DFT results

1. ordered Sn0.5Ge0.5O2 in Cmmm, orthorhombic: the study of doping limits (r²SCAN, against HSE06's band edges) n-type doping limit below the conduction-band bottom -1.80 eV, p-type doping limit above the valence-band top 0.93 eV
2. ordered Ca7Hg0.5Cd0.5O8 in P4/mmm, tetragonal: the study of doping limits (r²SCAN, against HSE06's band edges) n-type doping limit below the conduction-band bottom 0.85 eV, p-type doping limit above the valence-band top -0.11 eV
3. beta-HgS in F-43m: the study of doping limits (r²SCAN, against HSE06's band edges) n-type doping limit below the conduction-band bottom -1.11 eV, p-type doping limit above the valence-band top 0.16 eV
4. TlHoTe2 in R-3m: the study of doping limits (r²SCAN+rVV10, against HSE06's band edges) n-type doping limit below the conduction-band bottom 0.40 eV, p-type doping limit above the valence-band top -1.14 eV